InGa5Sb3Bi3 (space group Pmm2) by PET-MAD-S 1.6 (machine-learned potential) => elastic Debye temperature 205.0 K